First-principles data

Within DFT-PBEsol, CsPbBr2Cl (space group P4/mmm) (+0.8% biaxial strain in the (100) plane) is found to have a m_e* of 0.20 m_e. Within vdW-DF-C09, Zn2SSe (space group P3m1, #156) is found to have a m_e* of 0.13 m_e. Within DFT-PBE, CaZnCd2F8 (space group Immm, #71) is found to have a m_e* of 0.49 m_e. Cd5Hg3Te8 (space group Cm, #8) was studied in TASK, where its m_e* equals 0.08 m_e. Y3BiO4Se2 (space group Amm2, #38) (-0.5% equibiaxial strain in (010)) was studied in DFT (LDA), where its m_e* equals 0.95 m_e. Within GFN1-xTB (tight binding), B6N5P (space group R3, #146) (-3.6% biaxial (0001) strain at constant perpendicular cell length) is found to have a m_e* of 0.62 m_e. Within rVV10+U, BiPCr2O6 (space group R3, #146) (remark: not the ground state) is found to have a m_e* of 2.12 m_e. Within MS2, HfSnO4 (space group I41/a, #88) (at a pressure of 4 GPa) is found to have a m_e* of 0.38 m_e.